CuPuCl₄ [C2/c, monoclinic] by r2SCAN+rVV10 -> J_s 0.36 T